Calculated properties

formula, space group, method, remark, result
CsLiZnSe2, I-4m2, PBEsol+U, -, hole conductivity effective mass (directional harmonic mean) 0.543 m_e
BeAg2GeS4, I-4, r2SCAN, doubtful, hole conductivity effective mass (directional harmonic mean) 0.693 m_e
ordered ZnSe0.375Te0.625, "P3m1, No. 156", r2SCAN, -, hole conductivity effective mass (directional harmonic mean) 0.288 m_e
KZnSO4F, "C2/c, No. 15", PBEsol+D3, -, hole conductivity effective mass (directional harmonic mean) 2.592 m_e
KAsS2, "P-3m1, No. 164", AM05, -, hole conductivity effective mass (directional harmonic mean) 0.910 m_e; median optical excitation energy 3.460 eV
KScC2O6, "R-3, No. 148", PBEsol, doubtful, hole conductivity effective mass (directional harmonic mean) 3.018 m_e
intermetallic MgTiIrGa, "F-43m, No. 216", mTASK, -, hole conductivity effective mass (directional harmonic mean) 0.609 m_e
ordered Cs0.2Na0.8Cl, "Immm, No. 71", r2SCAN, doubtful, hole conductivity effective mass (directional harmonic mean) 1.073 m_e
OsSi4As4, P1, PBEsol, -, hole conductivity effective mass (directional harmonic mean) 0.903 m_e; Hill shear modulus 75.47 GPa; Hill-averaged Young's modulus 185.4 GPa; νH 0.228; longitudinal sound speed in the polycrystalline material 5.997 km s⁻¹
Ca2Mg4TeS5, "C2/m, No. 12", GAM, doubtful, hole conductivity effective mass (directional harmonic mean) 0.402 m_e
ordered Sr0.25Ca0.75S, "P4/mmm, No. 123", vdW-DF, -, hole conductivity effective mass (directional harmonic mean) 0.537 m_e
Al7As3Sb4, "R3m, No. 160", r2SCAN, -, hole conductivity effective mass (directional harmonic mean) 0.285 m_e
strontium indium bismuth oxide (Sr2InBiO6), "C2/m, No. 12", r2SCAN, doubtful, hole conductivity effective mass (directional harmonic mean) 0.854 m_e
potassium rubidium bismuth sulfide (KRbBi2S4), "C2, No. 5", AM05, -, hole conductivity effective mass (directional harmonic mean) 3.147 m_e
tantalum molybdenum oxide (Ta2MoO8), "Cmm2, No. 35", TASK, -, hole conductivity effective mass (directional harmonic mean) 2.317 m_e
Li2YScSe3S, "Pm, No. 6", r2SCAN, -, hole conductivity effective mass (directional harmonic mean) 0.590 m_e; highest Γ-point phonon frequency of the simulation cell 312.7 cm⁻¹; ΔH_mix relative to Li2YScSe4 (P2/m) and Li2YScS4 (P2/m) 1.994 meV atom⁻¹
cesium iridium selenide (CsIrSe2), "P63/mmc, No. 194", LDA, -, hole conductivity effective mass (directional harmonic mean) 0.654 m_e
LiAgCdSiSe3Te, "P1, No. 1", TPSS, -, hole conductivity effective mass (directional harmonic mean) 0.899 m_e
magnesium lead selenide (Mg2PbSe4), "I-42m, No. 121", r2SCAN, -, hole conductivity effective mass (directional harmonic mean) 0.476 m_e
KLi2F3, I4/mmm, r²SCAN-L, -, hole conductivity effective mass (directional harmonic mean) 2.192 m_e
Si7C5, "P31m, No. 157", LDA, -, hole conductivity effective mass (directional harmonic mean) 0.609 m_e; Hill shear modulus 148.2 GPa; Hill-averaged Young's modulus 353.6 GPa; highest Γ-point phonon frequency of the simulation cell 813.7 cm⁻¹; enthalpy of mixing ΔH_mix with respect to pure P63/mmc silicon and P63/mmc carbon -53.19 meV atom⁻¹; νH 0.193
LiScPtSn, F-43m, AM05, -, hole conductivity effective mass (directional harmonic mean) 0.352 m_e
tantalum iridium germanide (TaIrGe), "F-43m, No. 216", PBEsol, -, hole conductivity effective mass (directional harmonic mean) 0.650 m_e; Hill shear modulus 81.52 GPa; Hill-averaged Young's modulus 217.2 GPa; stiffness matrix element C11 294.7 GPa; stiffness matrix element C12 176.7 GPa
HfSn2GeO8, "Cmm2, No. 35", LDA, -, hole conductivity effective mass (directional harmonic mean) 1.577 m_e
potassium barium strontium antimonide (K2BaSrSb2), "P-4m2, No. 115", PBEsol, -, hole conductivity effective mass (directional harmonic mean) 1.085 m_e; Hill shear modulus 10.51 GPa; Hill-averaged Young's modulus 27.15 GPa; stiffness matrix element C11 35.36 GPa; stiffness matrix element C12 16.73 GPa
InAsO4, "C2221, No. 20", LDA, doubtful, hole conductivity effective mass (directional harmonic mean) 4.889 m_e
sodium lithium tantalum sulfide (NaLiTa2S4), "P-3m1, No. 164", PBEsol, -, hole conductivity effective mass (directional harmonic mean) 0.607 m_e; Hill shear modulus 60.08 GPa; Hill-averaged Young's modulus 147.5 GPa; stiffness matrix element C11 199.8 GPa; stiffness matrix element C12 52.82 GPa
Ga2BAlN3P, "Pm, No. 6", PBEsol, -, hole conductivity effective mass (directional harmonic mean) 0.434 m_e; Hill shear modulus 105.3 GPa; Hill-averaged Young's modulus 263.6 GPa; νH 0.252; longitudinal sound speed in the polycrystalline material 8.355 km s⁻¹
strontium palladium selenide (Sr2PdSe), "R-3m, No. 166", PBEsol, -, hole conductivity effective mass (directional harmonic mean) 0.218 m_e; Hill shear modulus 22.02 GPa; Hill-averaged Young's modulus 56.13 GPa; stiffness matrix element C11 68.16 GPa; stiffness matrix element C12 23.04 GPa
Sr4Te3S, Pm-3m, vdW-DF3-opt1, -, hole conductivity effective mass (directional harmonic mean) 0.358 m_e; Hill shear modulus 25.08 GPa; Hill-averaged Young's modulus 62.24 GPa; highest Γ-point phonon frequency of the simulation cell 149.5 cm⁻¹; ΔH_mix relative to SrS (Fm-3m) and SrTe (Fm-3m) 68.17 meV atom⁻¹; νH 0.241
LaGaOSe2, Pbcm, HSE12s+SOC, -, hole conductivity effective mass (directional harmonic mean) 0.460 m_e
Ag6N2O6SeS, "R3, No. 146", r2SCAN, doubtful, hole conductivity effective mass (directional harmonic mean) 1.924 m_e